The (100) surface plane of tetragonal IrAu₂Zn₅ (No. 139) (6.0 Å thick) was studied in HSE, where its computed energy gap equals 0.00 eV.